Computed values

[rVV10] triclinic HSbS₂ (space group P-1), neutral hydrogen vacancy defect, 32-atom cell, from the pure elements: defect formation energy = 1.09 eV
[LAK] triclinic Ga₄AlP₂As₃ (space group P1), neutral gallium vacancy defect (site 3 of 4), 30-atom cell, from the pure elements (remark: doubtful: it includes the strain energy of another functional's geometry): defect formation energy = 4.41 eV
[r²SCAN] orthorhombic SnGe₈Si₃ (space group Pmm2), neutral silicon vacancy defect (site 2 of 3), 24-atom cell, from the pure elements: defect formation energy = 3.06 eV
[PET-OMat-S (machine-learned potential)] tetragonal FeNi₂S₄ (space group I4₁/amd), neutral sulfur vacancy defect, 28-atom cell, from the pure elements: defect formation energy = 1.97 eV
[r²SCAN+D3(BJ)-ATM] trigonal In₂AlPSb₂ (space group P3m1), neutral indium vacancy defect (site 2 of 4), 48-atom cell, from the pure elements: defect formation energy = 2.74 eV
[revTPSS] Nb3CN2 (space group Cmc21), neutral N-on-C antisite, 24-atom cell, from the pure elements (remark: doubtful: it includes the strain energy of another functional's geometry): defect formation energy = -1.17 eV
[optB88-vdW] orthorhombic Ti₂RuPt₅ (space group Pbam), neutral antisite ruthenium on the platinum sublattice (site 3 of 3), 32-atom cell, from the pure elements (remark: doubtful: it includes the strain energy of another functional's geometry): defect formation energy = 0.56 eV
[r²SCAN+SOC] MgRh2In (space group P4/mmm), neutral In vacancy, 32-atom cell, from the pure elements (remark: doubtful: it includes the strain energy of another functional's geometry): defect formation energy = 4.13 eV